Simulation summary

With r2SCAN+rVV10, we obtain for EtSH adsorbed on AlN(0001), with NH2 on three in four of the top Al atoms and NH3 on the rest (coverage 1.00 per nm², intact) (remark: not checked against measurements; the slab has an unscreened polarization field) an adsorption energy (negative if bound) of -0.39 eV.
With ωB97X-D3(BJ), we obtain for gaseous RuClBr2⁺ (triplet, cation of: dibromochlororuthenium) (remark: a ground state's spin is unsure) a harmonic wavenumber (mode 1 of 6 in ascending order) of 32 cm-1, a harmonic wavenumber (mode 2 of 6 in ascending order) of 82 cm-1, a harmonic wavenumber (mode 3 of 6 in ascending order) of 101 cm-1, a harmonic wavenumber (mode 4 of 6 in ascending order) of 317 cm-1, a harmonic wavenumber (mode 5 of 6 in ascending order) of 401 cm-1 and a harmonic wavenumber (mode 6 of 6 in ascending order) of 509 cm-1.
With a collision-limit estimate on PBE0-D3(BJ), we obtain for the gas-phase reaction TeEt2 → TeEt + Et (remark: not checked against measurements) a log10 of an upper bound on the high-pressure rate constant in s⁻¹ (200 °C) of -3.3, a log10 of an upper bound on the high-pressure rate constant in s⁻¹ (300 °C) of 0.8 and a log10 of an upper bound on the high-pressure rate constant in s⁻¹ (400 °C) of 3.6.
Calculations on the reaction O-H* + Ru(acac)2(CO)2 → O-Ru(acac)(CO)2* + Hacac (Ru(acac)2(CO)2 = bis(acetylacetonato)dicarbonylruthenium) on amorphous MoO3 with 4.1 OH/nm² (model of the native oxide on Mo) (1.46 nm² supercell, gas pressure 10 Pa) with transition-state theory on rev-vdW-DF2//r2SCAN+rVV10 (remark: this method missed its lab check on sticking probabilities; an upper limit; from a constrained structure, not a true saddle; one patch of a glass that a learned potential made; with estimated vibrations) yield a log10 of the net rate per site in s⁻¹, ignoring competing reactions (150 °C) of -2.5, a log10 of the net rate per site in s⁻¹, ignoring competing reactions (250 °C) of -3.0, a log10 of the net rate per site in s⁻¹, ignoring competing reactions (350 °C) of -3.2 and a log10 of the net rate per site in s⁻¹, ignoring competing reactions (450 °C) of -3.4.
With ωB97M-V/SMD//B3LYP-D4, we obtain for aqueous-phase silicon–nitrogen bond hydrolysis assisted by HF in silicon nitride modeled as the SiF3-N(SiH3)2 cluster (3 additional explicit water molecules, 1 M etchant, associative mechanism) (remark: this method missed its lab check; a structure keeps a stray imaginary mode) a Gibbs energy of the third intermediate relative to the separated reactants (adduct, 25 °C) of -32.1 kJ/mol.
With r2SCAN+rVV10, we obtain for interstitial copper in cubic AlSb (remark: the guest may have taken a host atom's site; this charge state isn't settled) a Bader charge of the Cu atom (defect charge -1) of -0.27 e.
With binary-encounter-Bethe (BEB) theory on Hartree-Fock orbitals with an ωB97M-V threshold, we obtain for gaseous NbI3 (name: niobium triiodide) (remark: not checked against measurements; its ionization threshold is unsure; Hartree-Fock's electronic state may differ from DFT's) a total electron-impact ionization cross section at 50 eV of 19.4 Å², a total electron-impact ionization cross section at 70 eV of 19.2 Å², a total electron-impact ionization cross section at 100 eV of 17.7 Å², a total electron-impact ionization cross section at 200 eV of 13.0 Å², a total electron-impact ionization cross section at 500 eV of 7.21 Å² and a total electron-impact ionization cross section at 1000 eV of 4.27 Å².
Calculations on an O atom (bonded to 1 In and 3 Zn; 3.86 Å from the defect) at an O vacancy holding one H (charge -1; as H on metal; the missing O was bonded to 1 Ga and 2 Zn; nearest metals Ga at 1.7 Å, Zn at 1.9 Å, Zn at 2.1 Å, Ga at 3.2 Å and Ga at 3.6 Å) in amorphous InGaZnO4 with DFT (r2SCAN) (remark: not checked against measurements; a learned potential made the glass; it may ionize in a larger cell; metals trap two of the electrons, and in HSE06 such forms are almost never as stable as charge +1; without the cell's charged background, about 0.2 eV higher per unit of positive charge; with the core hole its sign may differ) yield an initial-state O 1s binding-energy shift (relative to its element's mean in the defect-free film) of 0.11 eV and an initial-state O 1s binding-energy shift (relative to the same atom without the defect) of 0.01 eV.
Calculations on a Sn atom (bonded to O of the surface) of reacted SnCl4 (split into Cl3Sn (on O and Ru) and Cl (on Ru)) on (2×2)-O_hcp/Ru(0001) at θ_O = 0.25 (coverage = 0.99/nm2) with RPBE ΔSCF on r2SCAN+rVV10 geometries (remark: not checked against measurements; other products may be lower) yield a core-level Sn 3d5/2 binding-energy shift (relative to Sn bonded to 4 Cl in gaseous SnCl4, after adding the adsorbate-free surface's work function) of -3.16 eV.
Calculations on the reaction O-H* + Mo(NtBu)2(NMe2)2 → O-Mo(NtBu)2(NMe2)* + HNMe2 (Mo(NtBu)2(NMe2)2 = bis(tert-butylimido)bis(dimethylamido)molybdenum) at a full inhibitor layer of acetylacetone (enol) (bound by Hacac + OH* → C5H7O2* + H2O; 3.6 per nm²) on amorphous Al2O3 with 7.2 OH per nm² (1.11 nm² cell, gas at 10 Pa) with transition-state theory on ωB97M-V//r2SCAN+rVV10 (remark: not checked against measurements; a surface atom is drawn up, over an unknown barrier; an unconfirmed saddle; one patch of a glass that a learned potential made; the slab has a lower form; with estimated vibrations) yield a log10 of the reverse rate constant in s⁻¹ (250 °C) of 7.9 and a log10 of the reaction probability per collision (250 °C) of -16.1.
With DFT-PBEsol, we obtain for NaCl-type AlN with 25% Zn and 25% Hf substitution on the cation sublattice (zero pressure, one Al24Zn12Hf12N48 SQS) (remark: the same calculation in r2SCAN+rVV10 missed its lab check) an energy relative to the wurtzite phase of 133.4 meV per formula unit.
Calculations on the elementary step CH3F* → CH3* + F* on β-Mo2N(001) (Mo/N termination) with RPBE//rev-vdW-DF2 yield an activation barrier from the adsorbed reactant of 0.89 eV and an energy of the transition state relative to the gas-phase reactant of 0.92 eV.
With rev-vdW-DF2, we obtain for Hf substituting for Mo in free-standing monolayer 2H-MoS2 (remark: not checked against measurements) a formation energy when neutral (from hcp Hf and bcc Mo) of -0.13 eV.
With DFT (r2SCAN), we obtain for a copper-on-aluminum substitution in Al2MgO4 spinel (space group Fd-3m, no. 227) (remark: the spin is unsure) a local moment on the Cu atom (charge 0, in its PAW sphere) of 0.96 μB and a local moment on the Cu atom (charge -1, in its PAW sphere) of 0.67 μB.
With LAK ΔSCF on r2SCAN geometries, we obtain for an O atom (neighbours Ga at 1.87 Å (which has 4 O), Ga at 1.95 Å (5 O), In at 2.16 Å (5 O), Zn at 2.24 Å (6 O)) in a-InGaZnO (In:Ga:Zn = 2:2:1) (non-defective cell, melt-quench realization 3) (remark: not checked against measurements; a learned potential made the glass) a core-level O 1s binding-energy shift (relative to its element's mean in the defect-free film) of 0.58 eV.
With r2SCAN + transition-state theory with a kT/h prefactor, we obtain for a threefold-coordinated C atom on a top-layer Si site (three C neighbors, one dangling bond) near the polar 4H-SiC/SiO2 interface in model 4 (0.9 Å into the 4H-SiC from interface 1, the Si face, (0001), of 4H-SiC against SiO2, total charge 0, reaction: C• + HF → C-F + H) (remark: one path at one site in one model; not checked against measurements) a log10 of the zero-point-corrected forward rate per second (at 125 °C) of -15.6, a log10 of the zero-point-corrected forward rate per second (at 400 °C) of -3.7, a log10 of the zero-point-corrected reverse rate per second (at 125 °C) of 3.1 and a log10 of the zero-point-corrected reverse rate per second (at 400 °C) of 7.3.
Calculations on an O atom (bonded to 2 Ga at 1.84 to 1.88 Å and 1 In at 2.07 Å; 4.5 Å from the defect's centre; 4.3 Å into the amorphous InGaZnO4 from the interface) at an O vacancy (charge +2; 6.5 Å into the amorphous InGaZnO4 from the interface) in a stack of a-HfO2 on a-InGaZnO4 with PBEsol ΔSCF on HSE06 geometries (remark: atoms' shifts narrowly missed their lab check; one small model of the interface) yield a core-level O 1s binding-energy shift (relative to the same atom without the defect) of 0.43 eV, an initial-state part of the O 1s shift (relative to the same atom without the defect) of 0.12 eV and a final-state (screening) part of the O 1s shift (relative to the same atom without the defect) of 0.31 eV.
Calculations on a C atom (bonded to 2 H, and to 3 Cu of the surface) of intact adsorbed CH2 on clean Cu(111) (coverage = 1.14/nm2) with PBEsol ΔSCF on r2SCAN+rVV10 geometries yield a core-level C 1s binding energy (from the Fermi level, calibrated to one measured line) of 282.86 eV.
Calculations on an N atom (in C6H15HfN2; bonded to 2 C and Hf, and to Hf of the surface; N-C 1.46 to 1.49 Å, N-Hf 2.15 Å, N-surface Hf 2.27 Å) of the adsorbed product of the step O-Hf(NEtMe)3* → O-Hf(NEtMe)(NMeCHMe)* + HNEtMe (earlier: Hf(NEtMe)4 binds at O-H and loses NEtMe as HNEtMe) on hydroxylated monoclinic HfO2 (-111) facet with 2.3 terminal OH and 2.3 μ-OH groups per nm² (coverage = 0.76/nm2) with HSE06 ΔSCF on r2SCAN+rVV10 geometries (remark: its lab check passed, but had no case like this; the product may have lower forms) yield a core-level N 1s binding energy (from the vacuum level of the adsorbate-free surface, calibrated to one measured line) of 402.80 eV.
With DFT (r2SCAN), we obtain for an O atom (bonded to 2 In and 1 Ga; 3.50 Å from the defect) at interstitial H (charge +1; as a hydroxyl; nearest metals Zn at 2.3 Å, Ga at 2.4 Å, Ga at 2.7 Å, Zn at 2.9 Å and Zn at 3.1 Å) in a-InGaZnO (In:Ga:Zn = 1:1:2) (remark: such values missed their lab check; a learned potential made the glass; includes a lasting rearrangement of the glass) a quadrupole coupling C_Q of ¹⁷O of 6.04 MHz and a field-gradient asymmetry η of 0.61.
With optB88-vdW//rev-vdW-DF2, we obtain for the reaction TaCp(CO)4* → Ta(cyclo[CCHCHCHCH])(CO)4* + H* on Al-terminated Al3Ta(110) (remark: the same calculation in rev-vdW-DF2 missed its lab check) an activation barrier from the adsorbed reactant of 1.46 eV and an energy of the transition state relative to the gas-phase reactant of 0.57 eV.
Calculations on the gas-phase ion-pair formation e⁻ + CClI2 → CClI⁺ + I⁻ + e⁻ with B2GP-PLYP-D3(BJ)//ωB97X-D3(BJ) (remark: not checked against measurements) yield a thermochemical threshold energy at 0 K of 7.39 eV.
With ωB97X-D3(BJ), we obtain for gaseous RuClBr⁻ (quartet, anion of: bromochlororuthenium) a Hirshfeld charge on the Ru atom of -0.06 e, a Hirshfeld charge on the Cl atom of -0.47 e, a Hirshfeld charge on the Br atom of -0.47 e, a Hirshfeld spin population on the Ru atom of 2.75, a Hirshfeld spin population on the Cl atom of 0.13 and a Hirshfeld spin population on the Br atom of 0.13.
With DD-RSH-CAM + a hydrogenic model with r2SCAN's band mass, we obtain for Ti on In's site in wurtzite InN (space group P63mc) (remark: an unsure finite-size correction; less sure for a partly filled d or f shell; this method missed its lab check) a transition level above valence band (+1/0) of 0.68 eV and a transition level below conduction band (+1/0) of 0.00 eV.
With r2SCAN ΔSCF on r2SCAN+rVV10 geometries, we obtain for a Si atom (in Cl5Si2; bonded to 3 Cl and Si) of reacted Si2Cl6 (split into Cl5Si2 (on O) and Cl (on Si)) on surface of dried amorphous SiO2, with exposed Si atoms under strain and 1.4 free OH per square nanometre (coverage = 0.69/nm2) (remark: not checked against measurements; one small patch, and a learned potential made the glass; the surface is metastable, as it has a lower form; other products may be lower) a core-level Si 2p3/2 binding-energy shift (relative to Si bonded to 3 Cl and Si in gaseous Si2Cl6) of -0.49 eV, an initial-state part of the Si 2p3/2 shift (relative to Si bonded to 3 Cl and Si in gaseous Si2Cl6) of 0.07 eV and a final-state (screening) part of the Si 2p3/2 shift (relative to Si bonded to 3 Cl and Si in gaseous Si2Cl6) of -0.56 eV.
Calculations on 1/2[1-11](011) slip in Al2Cu (space group I4/mcm, no. 140) (d = 1.19 Å between the atomic planes on either side of the cut) with LDA on r2SCAN geometries (remark: not checked against measurements) yield a unstable stacking fault energy (relaxed only along the normal) of 988 mJ/m².
Calculations on a vanadium-on-silicon substitution in 4H-SiC (space group P6_3mc, no. 186) (at the k site of Si, total magnetic moment 1 μ_B for q = 0 and 2 μ_B for q = -1) with DD-r2SCAN (remark: such values missed their lab check) yield an emission width at 0 K (electron capture at charge 0) of 0.44 eV and an emission width at 0 K (hole capture at charge -1) of 0.43 eV.
Calculations on the gas-phase ligand exchange Nb(N(CH3)2)5 + AlH3 → NbH(N(CH3)2)4 + AlH2(N(CH3)2) with ωB97M-V//ωB97X-D3(BJ) (remark: not checked against measurements) yield a reaction enthalpy at 298 K of -39.7 kJ/mol, a Gibbs energy of reaction at 100 °C and 1 bar of -58.6 kJ/mol, a Gibbs energy of reaction at 200 °C and 1 bar of -63.0 kJ/mol, a Gibbs energy of reaction at 300 °C and 1 bar of -67.2 kJ/mol and a Gibbs energy of reaction at 400 °C and 1 bar of -71.2 kJ/mol.
With HSE06+rVV10 on r2SCAN+rVV10 geometries, we obtain for one Ti atom on unsupported monolayer h-BN with one missing B atom (as-landed position, N_sheet = 71 with PBC) a highest filled level relative to the vacuum (on the atom's side) of -4.36 eV and a lowest empty level relative to the vacuum (on the atom's side) of -1.62 eV.
With HSE06+D3(BJ)//r2SCAN+rVV10, we obtain for a 6-atom In cluster on bare MgO(100) (lowest form found, unreacted with the surface) (remark: the same calculation in r2SCAN+rVV10 missed its lab check) a binding energy per atom against isolated adatoms (positive if bound) of 1.15 eV, a binding energy per atom against free atoms (positive if bound) of 2.08 eV and an energy to split into adsorbed clusters of 4 and 2 atoms of 1.30 eV.
Calculations on an O atom (neighbours Zn at 1.95 Å (which has 4 O), Zn at 1.96 Å (4 O), Zn at 1.96 Å (3 O), Zn at 2.08 Å (4 O); 2.51 Å from the defect) at interstitial H (charge 0; as H on metal; nearest metals Zn at 1.7 Å, Zn at 1.7 Å, Zn at 2.4 Å, Zn at 2.7 Å and Zn at 2.8 Å) in amorphous In-Zn mixed oxide with a molar In-to-Zn ratio of 1:5 with DFT (r2SCAN) (remark: a learned potential made the glass; this form is never the stable one in HSE06) yield an isotropic ¹⁷O hyperfine coupling of -18.9 MHz, a principal ¹⁷O hyperfine value (smallest in size) of -6.8 MHz, a principal ¹⁷O hyperfine value (middle in size) of -7.0 MHz and a principal ¹⁷O hyperfine value (largest in size) of -42.9 MHz.
Calculations on the gas-phase dissociation TeMe(SH) → Te(SH) + CH3 with r2SCAN-D4//ωB97X-D3(BJ) (remark: not checked against measurements) yield a bond dissociation energy at 0 K of 1.95 eV.